GaSrSiH (space group P3m1, #156), -1.2% (10-10) biaxial strain by HSE06 (remark: doubtful) -> hole effective mass (harmonic mean over directions) 0.852 m₀